DFT results

At the GGA-PBEsol level, Ti4Pt5Zn (space group P4/mmm) shows a softest optical mode frequency at q = 0 (negative if unstable) of 45.49 cm^-1. At the r²SCAN level, the (010) surface of Sc2In2GaN5 (space group Immm) (4.6 Å film) shows a surface energy σ of 1.00 J m-2.